Computed values

| crystal | space group | system | functional | remark | result |
|---|---|---|---|---|---|
| amorphous Al₂O₃ with 7.2 OH/nm² | - | reaction imidazole → N2C3H3* + H* (by N-H scission), 1.11 nm² supercell | rev-vdW-DF2//r2SCAN+rVV10 | not checked against measurements; one patch of a glass that a learned potential made; the product is barely a minimum; the slab has a lower form | reaction energy with the products still adsorbed, referenced to the separated reactants 0.36 eV |
| amorphous InGaZnO4 (cooled at 270 K/ps) | - | O atom (bonded to 3 In and 1 Zn; 2.43 Å from the defect) at an O vacancy holding two H (charge 0; as two H on metals; the missing O was bonded to 1 In, 1 Ga and 2 Zn; nearest metals Ga at 1.9 Å, Zn at 2.1 Å, Zn at 3.1 Å, In at 3.3 Å and In at 3.4 Å) | HSE06 on r2SCAN geometries | such values missed their lab check; a learned potential made the glass; includes a lasting rearrangement of the glass | ¹⁷O quadrupolar coupling constant C_Q -2.66 MHz |
| AlN | P6₃mc | magnesium on the aluminum sublattice at a threading mixed dislocation with b = 1/3⟨11-23⟩, b = (1/3)⟨11-23⟩, u = [0001], gliding on (11̄00), lowest-energy core of those found, linear defect density 1/(10.0 Å) | DFT (r2SCAN) | this method missed its lab check in Si; may not be converged with the cell's size | defect–dislocation binding energy for q = -1, positive for attraction 1.25 eV; defect–dislocation binding energy for q = 0, positive for attraction 2.28 eV |
| bare Si(100) in the p(2×2) buckled-dimer reconstruction | - | O atom (bonded to C; one of 2 alike) of intact adsorbed CoCp(CO)2, surface concentration Γ = 0.85 nm⁻² | r2SCAN ΔSCF on r2SCAN+rVV10 geometries | not checked against measurements; partly dissociated, with a bond stretched by over 18% | initial-state part of the O 1s shift (relative to O bonded to C in gaseous CoCp(CO)2) 1.23 eV |
| splitting of chemisorbed CH₃NCH₂ into adsorbed CH₃NCH and a hydrogen adatom on Si-terminated TaSi₂(101̄2) | - | - | RPBE//rev-vdW-DF2 | - | intrinsic activation energy of the surface step, from the adsorbed reactant 0.89 eV; apparent activation energy relative to the gas-phase reactant -0.06 eV |
| 4H-SiC with SiO₂ films on its polar faces | - | mean line of the regular Si atoms inside the 4H-SiC in a stack | PBEsol on HSE06 geometries | one small model of the interface; the frozen core made Si's shifts 12% too large in test molecules | σ(ΔEB) over atoms for Si 2p (initial state) 0.14 eV |
| clean TiN (100) facet | - | reaction SiMe3(NEt2) → C7H18NSi* + H* (by C-H scission, with the H going to the surface's N; SiMe3(NEt2) = (diethylamino)trimethylsilane), 1.16 nm² supercell | rev-vdW-DF2//r2SCAN+rVV10 | r2SCAN+rVV10 missed its lab check on barriers | transition-state energy relative to the adsorbed state 1.18 eV; apparent barrier (transition state vs. separated reactants) 0.39 eV |
| a free-standing (010) film of 7 cation layers cut from polar orthorhombic (Pca21) Hf0.5Zr0.5O2 | - | polar axis c, Hf and Zr in alternate planes, bare | PBEsol in Quantum ESPRESSO on r2SCAN+rVV10 geometries | not checked against measurements | surface energy (mean of both faces) 1.92 J m⁻² |
| Si(001)/SiO₂/HfO₂ structure with lanthanum incorporated in the gate dielectric | - | model's 9 O atoms bonded to two Hf and one La in the amorphous HfO2 in a stack | PBEsol on HSE06 geometries | atoms' shifts narrowly missed their lab check; one small model of the interface; includes this model's interface dipole | average initial-state O 1s core-level shift relative to the mean binding energy inside the amorphous SiO₂ on the top surface of the channel -0.93 eV; minimum O 1s core-level binding-energy shift (initial-state approximation, referenced to the mean inside the amorphous SiO₂ layer on the upper face of the channel) -1.24 eV; highest O 1s binding-energy shift in the initial-state approximation, referenced to the average inside the amorphous SiO₂ on top of the channel -0.70 eV |
| bare Mo(110) | - | reaction HfCl4 → HfCl4* (between the inhibitors) at a full inhibitor layer of trimethoxy(propyl)silane (bound by Si(nPr)(OMe)3 → SiC5H13O2* + CH2O* + ½ H2; 2.0 per nm²), 1.54 nm² cell, gas at 10 Pa | transition-state theory on optB88-vdW//r2SCAN+rVV10 | not checked against measurements; from a constrained structure, not a true saddle; the inhibitors move aside, over an unknown barrier; the top may be a constrained point on the way into the layer; with estimated vibrations | Ea(from adsorbed state, 250 °C) in the Arrhenius rate law 0.65 eV; base-10 logarithm of the unimolecular rate constant from the adsorbed state in s⁻¹ at 250 °C 5.8; log10 of the backward rate constant (s⁻¹) at 250 °C -4.7; log10 of the reactive sticking coefficient at 250 °C -5.7 |
| model structure 3 for the SiO₂-on-Si(001) system | - | Si atom (bonded to 2 O at 1.65 to 1.66 Å and 2 Si at 2.31 to 2.35 Å; 0.7 Å from the defect's centre; 0.9 Å into the Si from the interface) at a regular Si-Si bond with added F (charge -1; 0.4 Å into the Si from the interface) in a stack | HSE06 ΔSCF | atoms' shifts narrowly missed their lab check; one small model of the interface; the passivant doesn't stay bonded at the defect; the named bond stays whole, and another breaks; the frozen core made Si's shifts 12% too large in test molecules | Si 2p binding energy shift with respect to the average in the interior of defect-free silicon 1.31 eV |
| 4H-SiC | P63mc | interstitial Mg, 4H polytype, charge +2, no free-carrier scattering, 1e20 defects/cm³, averaged over directions | r2SCAN + T-matrix and Boltzmann transport | this method missed its lab check on dopants that give free carriers; the defect's scattering is probably a little low | phononic thermal conductivity kph at 200 K 519 W/m-K; phononic thermal conductivity kph at 400 K 184 W/m-K; phononic thermal conductivity kph at 600 K 116 W/m-K |
| surface-mediated loss of the N(CH₃)₂ ligand, Sc(N(CH₃)₂)* → Sc* + N(CH₃)₂*, on Al/Sc-terminated Al₃Sc(111) | - | - | optB88-vdW//rev-vdW-DF2 | the same calculation in rev-vdW-DF2 missed its lab check | intrinsic activation energy of the surface step, from the adsorbed reactant 1.25 eV |
| Si-terminated C54 TiSi2(111) with a flat, clean surface | - | cut with its top layer 0.33 Å above the next (Ti) layer, primitive surface cell, with a the shortest axis and c the longest | LAK + Boltzmann transport | the same calculation in r2SCAN missed its lab check on pure metals | diffuse scattering fraction 1 - p (0 for specular scattering) 0.477; ⟨Δρ·d⟩ per surface, average over current directions, thick film 11.55 μΩ cm nm; dρ/d(1/t) per surface in the thick-film limit, J ∥ [11̄0] 11.93 μΩ cm nm; added resistivity times thickness per surface of a thick film (current perpendicular to [1-10]) 11.17 μΩ cm nm; diffuse scattering fraction 1 - p before relaxation (0 for specular scattering) 0.488; excess resistivity × film thickness per surface, thick-film limit, assuming completely diffuse surface scattering 24.23 μΩ cm nm |
| rs-AlN with 16.7 cation% Ca and 16.7 cation% Ti | - | zero stress, one Al₃₂Ca₈Ti₈N₄₈ special quasirandom structure (SQS) | r2SCAN+rVV10 | - | effective coordination number of Al 5.6; mean bond length at Al sites 2.056 Å; effective coordination number of Ti 5.2; mean bond length at Ti sites 2.050 Å; effective coordination number of Ca 5.8; mean bond length at Ca sites 2.262 Å |
| CH₃CH(CH₃)NH₂ on Rh(111) | - | - | rev-vdW-DF2 | - | d(N_ads–Rh_surf), shortest 2.14 Å; d(C–C) in the adsorbate 1.52 Å; internal C-N bond length of the adsorbate 1.50 Å |